DFT results

Crystal; Space group; System; Theory; Lowest q = 0 optical phonon frequency ν_opt (minus sign if imaginary) [cm^-1]
Mg₃Pt₂Cd₂; R-3m; -; PET-OMat-S (machine-learned potential); 47.50
C₆H₄BCl₃N₂Se; C2/m; under an applied pressure of 3 GPa; rVV10; 68.34
Ni7Co; R-3m; -; DFT (PBEsol); 104.5
AlB2-type VB2; P6/mmm; -; r2SCAN meta-GGA; 478.2
AgAl3P2Se2; P-4m2; -; PET-OMat-S (machine-learned potential); 43.69
Y₃Cu₂In₃; P-62m; -; SevenNet-l3i5 (machine-learned potential); 61.92
C3H20N4S10; Fmm2; at 1.5 GPa; MACE-MPA-0+D3(BJ) (machine-learned potential); 42.32
Ag5Zn2; I4/mmm; -; MACE-MPA-0 (machine-learned potential); 43.26